DFT results

Within DFT-LDA, W2CO2 (space group P6_3/mmc) (compare: mixture) is found to have a calculated Eg (LDA) of 0.00 eV.

Within r2SCAN+rVV10, an AuY(0 1 0) slab (space group Cmcm) is found to have a surface energy σ of 1.2 J/m2.

Within r2SCAN+rVV10, InSbO4 (space group Cmmm) is found to have a mass density of 6.81 g/cc, a ΔE vs. competing phases of 25 meV atom⁻¹ and a crystal binding energy relative to isolated atoms of 4.57 eV/atom. When InSbO4 (tetragonal, P42/mnm) is measured, the density is 6.89 g/cm³ (calculated from lattice parameters).

LaKAsCl (space group P4/mmm) was studied in r2SCAN+rVV10, where its mass density equals 4.05 g/cc, its ΔE vs. competing phases equals 201 meV atom⁻¹ and its crystal binding energy relative to isolated atoms equals 4.24 eV/atom.

GeCl4 (space group P21/c) was studied in HSE06 hybrid DFT, where its calculated band-gap energy equals 5.6 eV.

Within HSE06 hybrid DFT, Nb2O4BrCl (space group Pmn2_1) is found to have a calculated band-gap energy of 2.7 eV.

Ru3Pd-covered ruthenium (0001) strained by −1% and held at 25 °C under 10 Pa was studied in VASP (RPBE), where its lowest energy of exchange with the subsurface layer equals 1.20 eV, its activation energy of the reaction between O and H atoms equals 1.46 eV, its energy barrier for the OH + H reaction equals 1.16 eV and its decimal logarithm of the time required for cleaning, in s equals 10.0.

Within RPBE, a tetragonal CuMnAs(0 0 1) slab (space group P4/nmm) is found to have an adsorption energy of atomic hydrogen at the GGA-RPBE level of 0.25 eV.

LiSiON (space group P4_2/m) was studied in r2SCAN meta-GGA, where its ΔE vs. competing phases equals 33 meV atom⁻¹.

Mo2Hf3C4 (space group C2/m) was studied in DFT (PBEsol), where its mass density equals 11.46 g/cc and its density of states at the Fermi level equals 0.40 per eV per atom.

Within DFT (PBE), the (221) surface of CeTa3 (space group Pm-3m) is found to have an E_vac − EF of 3.4 eV.

Within r2SCAN+rVV10, Cu2ThAs2 (space group P-3m1) is found to have a mass density of 8.64 g/cc, a ΔE vs. competing phases of 5 meV atom⁻¹ and a crystal binding energy relative to isolated atoms of 4.90 eV/atom.